DFT results

Au2F8Sb in C2/m
functional: r2SCAN+rVV10
interband ε2 (0.5 eV): 0.00
interband ε2 (0.75 eV): 0.00
interband ε2 (1 eV): 0.01
interband ε2 (1.25 eV): 0.25
interband ε2 (1.5 eV): 0.24
interband ε2 (2 eV): 0.26